DFT results

crystal  case  functional  remark  surface-normal component of the infrared intensity per cell [km/mol]
hydroxylated α-cristobalite SiO2(101) (single silanols, 4.9 OH/nm²)  band of the bend of OH bonded to Si (mixed with the Si-O stretch of OH bonded to Si; motion of the slab's own bonds; one mode per cell) at the reacting site before the step O-H* + Hf(MeCp)2Me(OMe) → O-Hf(MeCp)Me(OMe)* + MeCpH, slab model with a cell area of 1.6 nm²  PBEsol  not checked against measurements  11